chalcopyrite CdSiSb2 by HISS → computed energy gap 1.2 eV
AgInSn intermetallic in R3m, rhombohedral, (11-20) face, 8.4 Å slab by HSE12s → computed energy gap 0.0 eV
ZrAu3 in Pmmn, (100) surface, 4.8 Å film by PBEsol → computed energy gap 0.0 eV
palladium aluminum silicide PdAl4Si in R-3m, rhombohedral by HSE06 → computed energy gap 0.0 eV
SnY4SbSe2 in P2/m, monoclinic by HSE06 → computed energy gap 0.0 eV
Y4AgIn in P4/mmm, (110) surface, 10.0 Å film by HSE06 → computed energy gap 0.0 eV
MnCuGa in P63/mmc by BEEF-vdW → computed energy gap 0.0 eV
RuCo2Cu4Au2 intermetallic in Immm, orthorhombic by HSE06 → computed energy gap 0.0 eV